* monoclinic La2NiPtSi2 (space group Pc, #7): optB88-vdW (remark: doubtful: it includes the strain energy of another functional's geometry) E_mix (ref. LaNiSi and LaPtSi, both I41md) -0.379 meV atom⁻¹